According to r2SCAN, CrSi2-type NbGe2 has a formation energy per atom of -0.34 eV per atom. In experiments on it, the formation enthalpy is -20.8 kcal/mol (298 K).
At the LDA level, orthorhombic HgCd2STe2 (010) in Imm2, No. 44 (film thickness 6.7 Å) shows an E_vac − E_CBM of 4.25 eV.